First-principles data

Q: What does RPBE//r2SCAN+rVV10 give for the reaction PH3(g) + H* → PH2* + H2(g) (exchange with a surface group; the two bonds swap partners) at a surface Si atom on Si(001)-(2×1):H (2.36 nm² supercell) (remark: not checked against measurements)?
A: The adsorption energy before reaction (negative if bound) is 0.21 eV, the reaction energy (from the separated reactants to the separated products) is -0.05 eV, the reaction energy (from the separated reactants to the adsorbed products, before desorption) is -0.03 eV and the desorption energy of the gaseous product is -0.02 eV.

Q: What does rev-vdW-DF2 give for tmeda adsorbed on Si-terminated CoSi2(111) precovered with 16.1 Si per nm² (1.12 nm² cell, tmeda: tetramethylethylenediamine) (remark: this method missed its lab check on clean surfaces)?
A: The adsorption energy (negative if bound) is -1.14 eV and the change in adsorption energy from the clean surface (positive if weaker) is 0.50 eV.

Q: What does harmonic transition-state theory on rev-vdW-DF2 give for the reaction cyclo[CH(SiH2)CHCHCHCH]* → cyclo[CH(SiH)CHCHCHCH]* + H* on Co/Si-terminated CoSi(100) (remark: this method missed its lab check on barriers)?
A: The log10 of the forward rate constant in s⁻¹ (200 °C) is 10.2, the log10 of the forward rate constant in s⁻¹ (300 °C) is 10.8 and the log10 of the forward rate constant in s⁻¹ (400 °C) is 11.2.

Task: estimate the ωB97X-D3(BJ) result for gaseous Ir(CO)(PH3) (name: carbonyl(phosphine)iridium).
Answer: Hirshfeld charge on the Ir atom -0.17 e, Hirshfeld charge on the carbonyl ligand -0.05 e, Hirshfeld charge on the phosphine ligand 0.22 e, Hirshfeld spin population on the Ir atom 1.02, Hirshfeld spin population on the carbonyl ligand -0.02 and Hirshfeld spin population on the phosphine ligand 0.01

Task: estimate the transition-state theory on ωB97M-V//r2SCAN+rVV10 result for the reaction O-H* + RuCpEt(CO)2 → O-RuEt(CO)2* + CpH (RuCpEt(CO)2 = dicarbonyl(cyclopentadienyl)(ethyl)ruthenium) at a full inhibitor layer of bis(dimethylamino)dimethylsilane (bound by SiMe2(NMe2)2 + H* → SiC4H12N* + C2H7N; 0.7 per nm²) on amorphous SiO2 with a methylated surface, used as a model of SiOCH, having 2.8 Si-CH3 and 1.4 OH per square nanometer (in-plane cell area 1.45 nm², pressure of the gas 10 Pa) (remark: not checked against measurements; one patch of a glass that a learned potential made; the slab may have a lower form; with estimated vibrations).
Answer: Arrhenius activation energy of the reaction from the adsorbed state (250 °C) 2.02 eV, log10 of the rate constant of the reaction from the adsorbed state in s⁻¹ (250 °C) -7.1, log10 of the reverse rate constant in s⁻¹ (250 °C) 9.1, Arrhenius activation energy of desorption of the gaseous product (250 °C) 0.93 eV, log10 of the rate constant of desorption of the gaseous product in s⁻¹ (250 °C) 8.6 and log10 of the reaction probability per collision (250 °C) -19.5

Task: estimate the r2SCAN on r2SCAN+rVV10 geometries result for Y in place of Hf at the 180° domain wall on (010) in polar orthorhombic (Pca21) HfO2 (with the tetragonal pattern kept and the polar layers in register, at -1% biaxial strain across the polar axis, charge -1, defect at (0, 0, 0) of the non-polar parent's cell, one defect per 53 Å² of wall) (remark: not checked against measurements; uncorrected for its images' field, which can attract the wall).
Answer: size of its energy difference between the two domains 0.001 eV

Task: estimate the ωB97M-V with measured sublimation enthalpies result for the reaction Mo((CH3)3CN)2(N(CH3)2)2(g) + Zn(C2H5)2(g) → Mo(s) + Zn(g) + 2 CH3C(CH2)CH3(g) + 2 C2H4(g) + 4 HCN(g) + 6 H2(g) (remark: this method missed its lab check).
Answer: reaction enthalpy at 298 K 7.81 eV

Task: estimate the PBEsol result for the 8-formula-unit anatase TiO2 supercell with 1 Hf substituted for Ti ((001) layer biaxially strained by +2%, P2 space group) (remark: not checked against measurements).
Answer: strain energy relative to the stress-free cell 23.0 meV per formula unit and mean in-plane stress (positive if tensile) 5.1 GPa

Q: What does DD-PBE0 + transition-state theory with r2SCAN prefactors give for oxygen vacancy in 1:4:1 amorphous In-Ga-Zn oxide (In:Ga:Zn cation ratio) (model 3 (174 atoms/cell)) (remark: a learned potential made the glass; not checked against measurements)?
A: The log10 of the defect's diffusivity in cm²/s (charge +2, at 100 °C) is -21.5, the log10 of the defect's diffusivity in cm²/s (charge +2, at 200 °C) is -17.3, the log10 of the defect's diffusivity in cm²/s (charge +2, at 300 °C) is -14.4 and the log10 of the defect's diffusivity in cm²/s (charge +2, at 400 °C) is -12.4.

Q: What does PBEsol on HSE06 geometries give for v_Ga in GaP (charge -1, spin 1, about C3v symmetry, nucleus: Ga with 4 P at 2.36 to 2.37 Å, 4.58 Å from the atom with the most spin, mean of 6 alike) (remark: the isotropic part lacks core polarization)?
A: The isotropic ⁶⁹Ga hyperfine coupling a is -4.00 MHz and the axial ⁶⁹Ga hyperfine coupling b (A∥ = a + 2b) is -0.13 MHz.

Q: What does r2SCAN+rVV10//rev-vdW-DF2 give for the elementary step acacH* → acac* + H* on the (0001) surface of ruthenium (Hacac: acetylacetone (enol), acac: acetylacetonate) (remark: not checked against measurements)?
A: The reaction energy (each species adsorbed separately) is -0.67 eV.

Q: What does PBE0-D3(BJ)/SMD//B3LYP-D4 with no outer waters give for complex formation in water (C2H4NO2⁻ + [Al(H2O)6]³⁺ ⇌ [Al(C2H4NO2)(H2O)4]²⁺ + 2 H2O) (ligand, in any protonation state: acetohydroxamate) (remark: the same calculation in ωB97M-V/SMD missed its lab check; the method's mean absolute error on like measurements is 8.8 log units)?
A: The log10 of the binding constant at 25 °C is 25.7.